crystal; symmetry; case; method; remark; result
SrIrGe3; I4mm; r2SCAN structure; r²SCAN; -; "ballistic conductance per area (across the (001) plane) 0.448 ×10¹⁵ S/m²; ballistic conductance per area (across the (100) plane) 0.328 ×10¹⁵ S/m²; ballistic conductance per area (across the (110) plane) 0.321 ×10¹⁵ S/m²; ballistic conductance per area (across the (101) plane) 0.366 ×10¹⁵ S/m²; ballistic conductance per area (across the (111) plane) 0.340 ×10¹⁵ S/m²"
Li2AuSn; F-43m; r2SCAN structure; r²SCAN; -; "ballistic conductance per area (across the (001) plane) 0.626 ×10¹⁵ S/m²; ballistic conductance per area (across the (110) plane) 0.621 ×10¹⁵ S/m²; ballistic conductance per area (across the (111) plane) 0.634 ×10¹⁵ S/m²"
SrPdCd2; Cmcm; at the r2SCAN equilibrium geometry, lattice constants ordered a < c < b; r²SCAN; -; "ballistic conductance per area (across the (001) plane) 0.564 ×10¹⁵ S/m²; ballistic conductance per area (across the (100) plane) 0.481 ×10¹⁵ S/m²; ballistic conductance per area (across the (010) plane) 0.318 ×10¹⁵ S/m²; ballistic conductance per area (across the (110) plane) 0.482 ×10¹⁵ S/m²; ballistic conductance per area (across the (101) plane) 0.522 ×10¹⁵ S/m²; ballistic conductance per area (across the (011) plane) 0.506 ×10¹⁵ S/m²"
HfOsSi; Ima2; crystal structure from r2SCAN, cell edges c, a, b in order of increasing length; r²SCAN + spin-orbit coupling; -; ballistic conductance per area (across the (111) plane) 0.243 ×10¹⁵ S/m²
tetragonal WSi2; I4/mmm; -; LAK; not checked against measurements; "ballistic conductance per area (across the (001) plane) 0.126 ×10¹⁵ S/m²; ballistic conductance per area (across the (100) plane) 0.126 ×10¹⁵ S/m²; ballistic conductance per area (across the (110) plane) 0.129 ×10¹⁵ S/m²; ballistic conductance per area (across the (101) plane) 0.140 ×10¹⁵ S/m²; ballistic conductance per area (across the (111) plane) 0.135 ×10¹⁵ S/m²; ballistic conductance per area (mean over all planes) 0.140 ×10¹⁵ S/m²"
BaRu2Ge2; Fddd; r2SCAN structure, axes a < b < c; r²SCAN + spin-orbit coupling; -; ballistic conductance per area (across the (111) plane) 0.140 ×10¹⁵ S/m²
Heusler LuCu2In; Fm-3m; -; r²SCAN; not checked against measurements; "ballistic conductance per area (across the (001) plane) 0.527 ×10¹⁵ S/m²; ballistic conductance per area (across the (110) plane) 0.536 ×10¹⁵ S/m²; ballistic conductance per area (across the (111) plane) 0.572 ×10¹⁵ S/m²; ballistic conductance per area (mean over all planes) 0.546 ×10¹⁵ S/m²"
Mg3Au; P-3c1; r²SCAN geometry; LAK; -; "ballistic conductance per area (across the (0001) plane) 0.406 ×10¹⁵ S/m²; ballistic conductance per area (across the (10-10) plane) 0.467 ×10¹⁵ S/m²; ballistic conductance per area (across the (11-20) plane) 0.480 ×10¹⁵ S/m²; ballistic conductance per area (across the (10-11) plane) 0.460 ×10¹⁵ S/m²"
Ni5Al3; Cmmm; crystal structure from r2SCAN, cell edges c, a, b in order of increasing length; GGA-PBEsol; -; ballistic conductance per area (across the (111) plane) 0.628 ×10¹⁵ S/m²
KNb4O6; P4/mmm; r2SCAN structure; r²SCAN + spin-orbit coupling; -; "ballistic conductance per area (across the (001) plane) 0.339 ×10¹⁵ S/m²; ballistic conductance per area (across the (100) plane) 0.372 ×10¹⁵ S/m²; ballistic conductance per area (across the (110) plane) 0.324 ×10¹⁵ S/m²; ballistic conductance per area (across the (101) plane) 0.393 ×10¹⁵ S/m²; ballistic conductance per area (across the (111) plane) 0.355 ×10¹⁵ S/m²"
D022 Al3Ta; I4/mmm; r2SCAN structure; GGA-PBEsol; -; "ballistic conductance per area (across the (001) plane) 0.147 ×10¹⁵ S/m²; ballistic conductance per area (across the (100) plane) 0.127 ×10¹⁵ S/m²; ballistic conductance per area (across the (110) plane) 0.123 ×10¹⁵ S/m²; ballistic conductance per area (across the (101) plane) 0.136 ×10¹⁵ S/m²; ballistic conductance per area (across the (111) plane) 0.130 ×10¹⁵ S/m²"
CaCu5-type SrCu5; P6/mmm; -; r²SCAN; not checked against measurements; "ballistic conductance per area (across the (0001) plane) 0.851 ×10¹⁵ S/m²; ballistic conductance per area (across the (10-10) plane) 0.560 ×10¹⁵ S/m²; ballistic conductance per area (across the (11-20) plane) 0.584 ×10¹⁵ S/m²; ballistic conductance per area (across the (10-11) plane) 0.793 ×10¹⁵ S/m²; ballistic conductance per area (mean over all planes) 0.698 ×10¹⁵ S/m²"
SrCd2Ge2; I4/mmm; r2SCAN structure; HSE; -; "ballistic conductance per area (across the (001) plane) 0.407 ×10¹⁵ S/m²; ballistic conductance per area (across the (100) plane) 0.297 ×10¹⁵ S/m²; ballistic conductance per area (across the (110) plane) 0.307 ×10¹⁵ S/m²; ballistic conductance per area (across the (101) plane) 0.317 ×10¹⁵ S/m²; ballistic conductance per area (across the (111) plane) 0.317 ×10¹⁵ S/m²"
LaPd; Cmcm; -; TASK; not checked against measurements; "ballistic conductance per area (across the (001) plane) 0.739 ×10¹⁵ S/m²; ballistic conductance per area (across the (100) plane) 0.560 ×10¹⁵ S/m²; ballistic conductance per area (across the (010) plane) 0.509 ×10¹⁵ S/m²; ballistic conductance per area (across the (110) plane) 0.575 ×10¹⁵ S/m²; ballistic conductance per area (across the (101) plane) 0.688 ×10¹⁵ S/m²; ballistic conductance per area (across the (011) plane) 0.703 ×10¹⁵ S/m²"
ZrRuSi; P-62m; r²SCAN geometry; r²SCAN; -; "ballistic conductance per area (across the (0001) plane) 0.807 ×10¹⁵ S/m²; ballistic conductance per area (across the (10-10) plane) 0.225 ×10¹⁵ S/m²; ballistic conductance per area (across the (11-20) plane) 0.223 ×10¹⁵ S/m²; ballistic conductance per area (across the (10-11) plane) 0.711 ×10¹⁵ S/m²"
Ca5Pb3; P63/mcm; r2SCAN structure; HSE; -; "ballistic conductance per area (across the (0001) plane) 0.344 ×10¹⁵ S/m²; ballistic conductance per area (across the (10-10) plane) 0.132 ×10¹⁵ S/m²; ballistic conductance per area (across the (11-20) plane) 0.130 ×10¹⁵ S/m²; ballistic conductance per area (across the (10-11) plane) 0.283 ×10¹⁵ S/m²"
Bi2Nb3S6; P63/mcm; r2SCAN structure; GGA-PBEsol; -; "ballistic conductance per area (across the (0001) plane) 0.130 ×10¹⁵ S/m²; ballistic conductance per area (across the (10-10) plane) 0.230 ×10¹⁵ S/m²; ballistic conductance per area (across the (11-20) plane) 0.232 ×10¹⁵ S/m²; ballistic conductance per area (across the (10-11) plane) 0.233 ×10¹⁵ S/m²"
LuPd2Sn; Fm-3m; r²SCAN geometry; HSE; -; "ballistic conductance per area (across the (001) plane) 0.522 ×10¹⁵ S/m²; ballistic conductance per area (across the (110) plane) 0.551 ×10¹⁵ S/m²; ballistic conductance per area (across the (111) plane) 0.567 ×10¹⁵ S/m²"
KCu4As2; R-3m; r2SCAN structure; LAK; -; "ballistic conductance per area (across the (0001) plane) 0.0255 ×10¹⁵ S/m²; ballistic conductance per area (across the (10-10) plane) 0.459 ×10¹⁵ S/m²; ballistic conductance per area (across the (11-20) plane) 0.434 ×10¹⁵ S/m²; ballistic conductance per area (across the (10-11) plane) 0.454 ×10¹⁵ S/m²"
HfNi2Si2; I4/mmm; -; r²SCAN + spin-orbit coupling; not checked against measurements; "ballistic conductance per area (across the (001) plane) 0.902 ×10¹⁵ S/m²; ballistic conductance per area (across the (100) plane) 0.690 ×10¹⁵ S/m²; ballistic conductance per area (across the (110) plane) 0.660 ×10¹⁵ S/m²; ballistic conductance per area (across the (101) plane) 0.736 ×10¹⁵ S/m²; ballistic conductance per area (across the (111) plane) 0.671 ×10¹⁵ S/m²; ballistic conductance per area (mean over all planes) 0.765 ×10¹⁵ S/m²"
ullmannite-type PdSbSe; -; r²SCAN geometry; LAK; -; "ballistic conductance per area (across the (001) plane) 0.263 ×10¹⁵ S/m²; ballistic conductance per area (across the (110) plane) 0.251 ×10¹⁵ S/m²; ballistic conductance per area (across the (111) plane) 0.250 ×10¹⁵ S/m²"
Li2Sr3; P42/mnm; r²SCAN geometry; r²SCAN + spin-orbit coupling; the structure isn't fully relaxed; "ballistic conductance per area (across the (001) plane) 0.223 ×10¹⁵ S/m²; ballistic conductance per area (across the (100) plane) 0.221 ×10¹⁵ S/m²; ballistic conductance per area (across the (110) plane) 0.205 ×10¹⁵ S/m²; ballistic conductance per area (across the (101) plane) 0.234 ×10¹⁵ S/m²; ballistic conductance per area (across the (111) plane) 0.227 ×10¹⁵ S/m²"
NiSi; Pmmn; in the setting with a < b; LAK; not checked against measurements; "ballistic conductance per area (across the (001) plane) 0.584 ×10¹⁵ S/m²; ballistic conductance per area (across the (100) plane) 0.497 ×10¹⁵ S/m²; ballistic conductance per area (across the (010) plane) 0.474 ×10¹⁵ S/m²; ballistic conductance per area (across the (110) plane) 0.490 ×10¹⁵ S/m²; ballistic conductance per area (across the (101) plane) 0.559 ×10¹⁵ S/m²; ballistic conductance per area (across the (011) plane) 0.537 ×10¹⁵ S/m²"
L12 NbRu3; -; -; LAK; not checked against measurements; "ballistic conductance per area (across the (001) plane) 1.51 ×10¹⁵ S/m²; ballistic conductance per area (across the (110) plane) 1.50 ×10¹⁵ S/m²; ballistic conductance per area (across the (111) plane) 1.53 ×10¹⁵ S/m²; ballistic conductance per area (mean over all planes) 1.52 ×10¹⁵ S/m²"